{"formula": "4H-SiC", "sg": "P6_3mc", "case": "C self-interstitial, 4H polytype, charge +1, spin 1/2, about C1 symmetry, nucleus: C with 4 Si at 1.84 to 1.89 Å, 2.79 Å from the atom with the most spin", "xc": "r2SCAN on HSE06 geometries", "site spin magnetisation (Voronoi-cell integration) [electrons]": 0.036}
{"formula": "diamond cubic Si", "sg": "Fd-3m", "case": "Ge on Si's site next to interstitial Fe, charge +1, spin 3/2, about Cs symmetry, nucleus: Si with 4 Si at 2.36 to 2.42 Å and 1 Fe at 2.71 Å, 2.71 Å from the atom with the most spin, mean of 2 alike", "xc": "DD-PBE0 on HSE06 geometries", "site spin magnetisation (Voronoi-cell integration) [electrons]": 0.020}
{"formula": "quartz (SiO2)", "sg": "P3_221", "case": "Sn–F complex (Sn(Si)–F(i)), charge 0, spin 1/2, about C1 symmetry, nucleus: Sn with 4 O at 1.90 to 2.07 Å and 1 F at 2.02 Å, part of the defect, 2.07 Å from the atom with the most spin", "xc": "DD-PBE0 on HSE06 geometries", "remark": "HSE06, which gave the structure, may spread the hole too far", "site spin magnetisation (Voronoi-cell integration) [electrons]": -0.011}
{"formula": "monoclinic HfO2", "case": "substitutional Ni on the Hf site, charge -2, spin 1, about C1 symmetry, nucleus: Ni with 4 O at 1.97 to 2.20 Å, part of the defect and with the most spin", "xc": "HSE06", "site spin magnetisation (Voronoi-cell integration) [electrons]": 1.766, "s-projected spin magnetization within the atom's PAW sphere [electrons]": 0.003, "integrated p spin density inside the atomic PAW sphere [electrons]": 0.004, "integrated d spin density inside the atomic PAW sphere [electrons]": 1.736}
{"formula": "β-Si3N4", "sg": "P6_3/m", "case": "P–vacancy complex (P(Si)–V(N)), charge +1, spin 1/2, on the N site with 3 Si at a mean 1.74 Å, about C1 symmetry, nucleus: Si with 3 N at 1.73 to 1.75 Å, 2.96 Å from the atom with the most spin", "xc": "DD-PBE0 on HSE06 geometries", "remark": "this charge is never the stable one", "site spin magnetisation (Voronoi-cell integration) [electrons]": 0.194}